{"compound": "Mg(EtCp)2 adsorbed on α-cristobalite SiO2(101) with 4.9 single silanols per nm²", "system": "molecularly adsorbed at 0.61 per nm²", "method": "rev-vdW-DF2//r2SCAN+rVV10", "remark": "the same calculation in r2SCAN+rVV10 missed its lab check", "adsorption energy (negative if bound) [eV]": -0.80}
{"compound": "acetylacetone (enol) adsorbed on Si(100)-(2×1), with one Cl on each dimer atom", "system": "molecularly adsorbed at 0.85 per nm²", "method": "CCSD(T)-corrected RPA+rSE//r2SCAN+rVV10", "remark": "not checked against measurements", "adsorption energy (negative if bound) [eV]": -0.40}
{"compound": "atomic H adsorbed on amorphous HfO2 with 6.7 OH per nm²", "system": "coverage 0.84 per nm²", "method": "rev-vdW-DF2//r2SCAN+rVV10", "remark": "not checked against measurements; one small patch, and a learned potential made the glass", "adsorption energy (negative if bound) [eV]": -0.75, "adsorption energy (against half a free H2 molecule) [eV]": 1.68}
{"compound": "CH3F adsorbed on hydroxylated α-Al2O3(0001), with 15.3 bridging OH per nm²", "system": "coverage 0.73 per nm², intact", "method": "RPBE-D3//r2SCAN+rVV10", "remark": "not checked against measurements", "adsorption energy (negative if bound) [eV]": -0.32}
{"compound": "SiH4 on Cl-precovered Ru(0001) (6.9 Cl/nm²)", "system": "supercell area of 1.02 nm²", "method": "rev-vdW-DF2", "remark": "this method missed its lab check on clean surfaces; it may split as it lands", "adsorption energy (negative if bound) [eV]": -1.11}